{"formula": "Ir2P (diiridium phosphide)", "case": "slab model of the (111) surface, approximately 10 Å thick", "xc": "PBE", "lattice constant a [Å]": 3.951, "mean nearest-neighbor separation [Å]": 2.394, "thickness excluding van der Waals radii [Å]": 7.856}
{"formula": "TiSiO4 (titanium orthosilicate)", "sg": "F-43m, No. 216", "xc": "r²SCAN", "polarization-averaged long-wavelength refractive index": 1.569, "ne − no": 0.000}